{"formula": "Cmm2 V2MoO8(010) on F-43m InP(111)B", "xc": "r2SCAN+rVV10", "work of interfacial separation [J/m^2]": 0.677, "shortest distance across the interface [Å]": 2.20, "interface dipole [eV]": 0.769}
{"formula": "SiO₂(001) [P4₁2₁2] on top of CuBS₂(101) [I4̄2d]", "xc": "r2SCAN+rVV10 with HSE06 band edges", "valence band offset (SiO₂ relative to CuBS₂) [eV]": -3.32, "conduction band offset (SiO₂ relative to CuBS₂) [eV]": 1.50}
{"formula": "CaO₂H₂(0001) [P3̄m1] on top of MnPS₃(001) [C2/m]", "xc": "r2SCAN+rVV10 with HSE06 band edges", "valence band offset (CaO₂H₂ relative to MnPS₃) [eV]": 0.584, "conduction band offset (CaO₂H₂ relative to MnPS₃) [eV]": 3.74}
{"formula": "Ge–ZnSe₀.₃₇₅Te₀.₆₂₅ heterointerface, pseudomorphic on In₀.₃₁₂₅Al₀.₂₅Ga₀.₄₃₇₅As(110)", "xc": "HSE06 + spin-orbit coupling", "valence band offset (Ge relative to ZnSe₀.₃₇₅Te₀.₆₂₅) [eV]": 0.885, "calculated band gap Eg of Ge [eV]": 0.201}
{"formula": "La₄Ti₃O₁₂(101̄4) [R3̄] on top of BaTe(100) [Fm3̄m]", "xc": "r2SCAN+rVV10 with HSE06 band edges", "valence band offset (La₄Ti₃O₁₂ relative to BaTe) [eV]": -2.38, "conduction band offset (La₄Ti₃O₁₂ relative to BaTe) [eV]": 0.0681}
{"formula": "ThLuCaB₃N₆", "sg": "P1̄, triclinic", "case": "wavelength: 589", "xc": "HSE", "589 nm refractive index calculated with the HSE06 hybrid functional": 2.34, "birefringence Δn (λ = 589 nm, HSE06 bands)": 0.137}
{"formula": "Fm-3m LaS(100) on I-42d MgSiAs2(001)", "xc": "r2SCAN+rVV10 with HSE06 band edges", "remark": "this method failed a lab check: a barrier's change between two metals on one substrate", "Schottky barrier to the conduction band [eV]": 1.18, "Schottky barrier to the valence band [eV]": 0.576}
{"formula": "BiOI(001) [P4/nmm] on top of LaSF(001) [P4/nmm], lattice match 2", "xc": "r2SCAN+rVV10 with HSE06 band edges", "valence band offset (BiOI relative to LaSF) [eV]": -0.0892, "conduction band offset (BiOI relative to LaSF) [eV]": -0.431}
{"formula": "BN(100) [F4̄3m] contacted by CoSi₂(110) [Fm3̄m], lattice match 2", "xc": "r2SCAN+rVV10 with HSE06 band edges", "remark": "this method failed a lab check: a barrier's change between two metals on one substrate", "Schottky barrier to the conduction band [eV]": 3.71, "Schottky barrier to the valence band [eV]": 2.08}
{"formula": "CoSn₂(100) [I4/mcm]/Ba₂BiSbO₆(0001) [R3̄] stack, lattice match 3", "xc": "r2SCAN+rVV10", "remark": "this method failed a lab check: work of separation", "work of interfacial separation [J/m^2]": 0.859}
{"formula": "Fd-3m PrMg2(100) on Fm-3m SrSe(100)", "xc": "r2SCAN+rVV10", "remark": "this method failed a lab check: work of separation", "work of interfacial separation [J/m^2]": 0.882}
{"formula": "W(110) [Im3̄m]/HfO₂(100) [P4₂/nmc] stack, lattice match 2", "xc": "r2SCAN+rVV10", "shortest distance across the interface [Å]": 2.05, "interface dipole [eV]": 2.09}
{"formula": "ZnGa₂O₄(111) [Fd3̄m]/SrCO₃(001) [Pnma] stack", "xc": "r2SCAN+rVV10", "work of interfacial separation [J/m^2]": 1.80, "shortest distance across the interface [Å]": 2.03, "interface dipole [eV]": 1.71}
{"formula": "KTaO₃(110) [Pm3̄m] on top of LaTaO₄(001) [P2₁/c], lattice match 2", "xc": "r2SCAN+rVV10 with HSE06 band edges", "valence band offset (KTaO₃ relative to LaTaO₄) [eV]": -0.990, "conduction band offset (KTaO₃ relative to LaTaO₄) [eV]": -2.56}
{"formula": "Y₂O₄", "sg": "P3₁21, trigonal", "xc": "r²SCAN", "total magnetic moment per atom [μ_B/atom]": 0.0}
{"formula": "P21/c Pd7Se2(001) on Cmc21 Bi2GeO5(100)", "xc": "r2SCAN+rVV10 with HSE06 band edges", "remark": "this method failed a lab check: a barrier's change between two metals on one substrate", "Schottky barrier to the conduction band [eV]": 0.903, "Schottky barrier to the valence band [eV]": 2.63}
{"formula": "SnS₂(0001) [P3̄m1]/As₂S₃(010) [P2₁/c] stack", "xc": "r2SCAN+rVV10", "work of interfacial separation [J/m^2]": 0.220, "shortest distance across the interface [Å]": 3.24, "interface dipole [eV]": 0.0163}
{"formula": "Pt(111) [Fm3̄m]/GeO₂(100) [P4₂/mnm] stack", "xc": "r2SCAN+rVV10", "shortest distance across the interface [Å]": 2.12, "interface dipole [eV]": -0.740}
{"formula": "TaS₂(0001) [P6₃/mmc]/CdCl₂(0001) [R3̄m] stack", "xc": "r2SCAN+rVV10", "shortest distance across the interface [Å]": 3.46, "interface dipole [eV]": 0.0956}
{"formula": "MgI₂(0001) [P3̄m1] on top of Te(101̄0) [P3₁21]", "xc": "r2SCAN+rVV10 with HSE06 band edges", "valence band offset (MgI₂ relative to Te) [eV]": -2.03, "conduction band offset (MgI₂ relative to Te) [eV]": 1.69}
{"formula": "PbTiO₃–NaTa₀.₅Sb₀.₅O₃ heterointerface, pseudomorphic on SrTiO₃(001)", "xc": "a dielectric-dependent hybrid + spin-orbit coupling", "remark": "this method failed a lab check: barrier for electrons", "conduction band offset (NaTa₀.₅Sb₀.₅O₃ relative to PbTiO₃) [eV]": 1.12}
{"formula": "TaP(101) [I4₁md]/MgO(100) [Fm3̄m] stack, lattice match 2", "xc": "r2SCAN+rVV10", "shortest distance across the interface [Å]": 2.07, "interface dipole [eV]": 1.53}
{"formula": "RuAl(100) [Pm3̄m]/SnO₂(110) [P4₂/mnm] stack", "xc": "r2SCAN+rVV10", "shortest distance across the interface [Å]": 1.92, "interface dipole [eV]": -1.63}
{"formula": "ZrSe₂/Mo₀.₂₅W₀.₇₅Te₂ heterobilayer", "xc": "r2SCAN+rVV10", "remark": "unreliable, as it has next to no gap", "binding energy per unit area [meV/Å^2]": 15.8, "d_interlayer [Å]": 3.61, "interface dipole [eV]": 0.221}
{"formula": "Ti4Pt3Be5", "sg": "Amm2", "xc": "r²SCAN", "volume per atom [A^3/atom]": 13}
{"formula": "CaF₂(110) [Fm3̄m] on top of MgF₂(110) [P4₂/mnm], lattice match 2", "xc": "r2SCAN+rVV10 with HSE06 band edges", "valence band offset (CaF₂ relative to MgF₂) [eV]": 0.495, "conduction band offset (CaF₂ relative to MgF₂) [eV]": 0.356}
{"formula": "Al(100) [Fm3̄m]/La₂Si₂O₇(100) [P2₁/c] stack", "xc": "r2SCAN+rVV10", "remark": "this method failed a lab check: work of separation", "work of interfacial separation [J/m^2]": 0.418}
{"formula": "ML WSSe (S side down)/Au(111)", "xc": "r2SCAN+rVV10", "ideal work of separation (unrelaxed) [J/m^2]": 0.609, "out-of-plane spacing between the 2D layer and the electrode [Å]": 2.85, "contact work function [eV]": 5.25, "sheet-induced vacuum level shift [eV]": -1.29}
{"formula": "Fm-3m ScSe(100) on Fm-3m Rb2O(100)", "xc": "r2SCAN+rVV10 with HSE06 band edges", "remark": "this method failed a lab check: a barrier's change between two metals on one substrate", "Schottky barrier to the conduction band [eV]": 2.10, "Schottky barrier to the valence band [eV]": 0.649}
{"formula": "PtSeTe/WS₂ heterobilayer", "xc": "r2SCAN+rVV10 with HSE06 band edges", "remark": "this method failed a lab check: barrier for holes", "valence band offset (WS₂ relative to PtSeTe) [eV]": -0.954}
{"formula": "Cmcm Pd3Te2(010) on F-43m ZnS(100), fit 2", "xc": "r2SCAN+rVV10", "shortest distance across the interface [Å]": 2.46, "interface dipole [eV]": 0.0234}
{"formula": "Ir(100) [Fm3̄m]/MnAs(101̄0) [P6₃/mmc] stack, lattice match 2", "xc": "r2SCAN+rVV10", "work of interfacial separation [J/m^2]": 3.35, "shortest distance across the interface [Å]": 2.30, "contact potential difference (CPD) [eV]": 0.828}